dehydrated amorphous SiO2 with strained, exposed Si sites and 1.4 free OH/nm², N atom (in C9H24N3Zr; bonded to 2 C and Zr, and to Si of the surface) of reacted Zr(NEtMe)4 (split into C9H24N3Zr (on O and Si) and C3H8N (on Si)), adsorbed at an areal density of 0.69/nm² by PBEsol ΔSCF on r²SCAN+rVV10 geometries (remark: not checked against measurements; one small patch, and a learned potential made the glass; the surface is metastable, as it has a lower form; other products may be lower) → N 1s binding energy shift relative to N bonded to 2 C and Zr in gas-phase TEMAZ 1.98 eV